First-principles data

| Compound | Case | Method | Result |
|---|---|---|---|
| third transition state in the aqueous cleavage of the Si-O bond of Si(OSiH3)2Cl-OSiH3 (a cluster model of SiO2) by water (helped by H3PO4) | 3 further explicit waters, etchant at 1 mol/L, associative path; at this point: 2 H transfers | B3LYP-D4/C-PCM | internuclear distance of the scissile Si–O bond to the leaving group 1.830 Å; magnitude of the imaginary frequency ν‡ 591 cm⁻¹ |
| first transition state in the aqueous cleavage of the Si-O bond of SiF3-OGe(OH)3 (a cluster model of SiGe's oxide) by acid hydrolysis with H3O⁺ | 3 further explicit waters, etchant at 1 mol/L, associative path; at this point: Si-O forms | B3LYP-D4/C-PCM | internuclear distance of the scissile Si–O bond to the leaving group 1.605 Å; magnitude of the imaginary frequency ν‡ 159 cm⁻¹; Si···O distance for the bond being formed 2.240 Å; angle between the forming bond and the leaving-group bond 82 deg |
| second intermediate in the aqueous cleavage of the Si-O bond of Si(OH)2-O in the ring Si(OH)2O(SiH2O)2 (a cluster model of strained SiO2) by HF with H3O⁺ | 3 further explicit waters, etchant at 1 mol/L, its parts already together, associative path; at this point: adduct | B3LYP-D4/C-PCM | internuclear distance of the scissile Si–O bond to the leaving group 2.048 Å; new Si–F bond length 1.669 Å; angle between the newly bound group and the leaving group at the reaction center 176 deg |
| the first transition state in the aqueous cleavage of the Si-O bond of Si(NHSiH3)2(OH)-OSiH3 (a cluster model of silicon oxynitride) by OH⁻ | 3 further explicit waters, etchant at 1 mol/L, associative path; at this point: Si-O forms | B3LYP-D4/C-PCM | internuclear distance of the scissile Si–O bond to the leaving group 1.663 Å; magnitude of the imaginary frequency ν‡ 139 cm⁻¹; Si···O distance for the bond being formed 2.632 Å; angle between the forming bond and the leaving-group bond 176 deg |
| INT2 for Si–O cleavage by H3PO4 in the SiO2 cluster model Si(OSiH3)(OH)2-OSiH3 in aqueous solution | 3 further explicit waters, etchant at 1 mol/L, associative path; at this point: adduct | B3LYP-D4/C-PCM | internuclear distance of the scissile Si–O bond to the leaving group 1.910 Å |
| the first intermediate in the aqueous cleavage of the Si-O bond of Si(OH)2F-OSi(OH)3 (a cluster model of SiO2) by water (helped by H3PO4) | 3 further explicit waters, etchant at 1 mol/L, associative path; at this point: adduct | B3LYP-D4/C-PCM | internuclear distance of the scissile Si–O bond to the leaving group 1.646 Å |
| first transition state in the aqueous cleavage of the Si-O bond of Si(OH)3-OB(OH)2 (a cluster model of borosilicate glass) by HF with H3O⁺ | 3 further explicit waters, etchant at 1 mol/L, its parts already together, associative path; at this point: Si-F forms and 2 H transfers | B3LYP-D4/C-PCM | internuclear distance of the scissile Si–O bond to the leaving group 1.608 Å; magnitude of the imaginary frequency ν‡ 258 cm⁻¹; Si···F distance for the bond being formed 2.229 Å; angle between the forming bond and the leaving-group bond 85 deg |
| the second intermediate in the aqueous cleavage of the Si-O bond of Si(OH)2-O in the ring Si(OH)2O(SiH2O)4 (a cluster model of SiO2) by water | 3 further explicit waters, in pure water, associative path; at this point: adduct | B3LYP-D4/C-PCM | internuclear distance of the scissile Si–O bond to the leaving group 1.811 Å |
| the first intermediate in the aqueous cleavage of the Si-O bond of Si(OSiH3)F2-OSiH3 (a cluster model of SiO2) by HF | 1 further explicit water, etchant at 1 mol/L, associative path; at this point: adduct | B3LYP-D4/C-PCM | internuclear distance of the scissile Si–O bond to the leaving group 1.706 Å |
| the first transition state in the aqueous cleavage of the Si-O bond of SiH(OH)2-OSiH3 (a cluster model of hydrogen silsesquioxane) by HF with H3O⁺ | 3 further explicit waters, etchant at 1 mol/L, its parts already together, associative path; at this point: Si-F forms and H transfer | B3LYP-D4/C-PCM | internuclear distance of the scissile Si–O bond to the leaving group 1.674 Å; magnitude of the imaginary frequency ν‡ 160 cm⁻¹; Si···F distance for the bond being formed 2.191 Å; angle between the forming bond and the leaving-group bond 179 deg |
| first transition state in the aqueous cleavage of the Si-O bond of Si(NHSiH3)2(OH)-OSiH3 (a cluster model of silicon oxynitride) by F⁻ | 3 further explicit waters, etchant at 1 mol/L, associative path; at this point: Si-F forms | B3LYP-D4/C-PCM | internuclear distance of the scissile Si–O bond to the leaving group 1.665 Å; magnitude of the imaginary frequency ν‡ 84 cm⁻¹; Si···F distance for the bond being formed 2.457 Å; angle between the forming bond and the leaving-group bond 178 deg |
| first intermediate in the aqueous cleavage of the Si-O bond of SiF3-OSi(NH2)3 (a cluster model of silicon oxynitride) by HF | 3 further explicit waters, etchant at 1 mol/L, associative path; at this point: adduct | B3LYP-D4/C-PCM | internuclear distance of the scissile Si–O bond to the leaving group 1.632 Å |